DFT results

Crystal & Symmetry & Method & Lowest Γ-point phonon frequency excluding acoustic modes (imaginary reported as negative) [cm⁻¹] \\
\hline
MoTiN2 & P-6m2, No. 187 & PET-MAD-S 1.6 (machine-learned potential) & 192.0 \\
NbTa2Si6 & C222, No. 21 & PET-OMAD-S (machine-learned potential) & 121.7 \\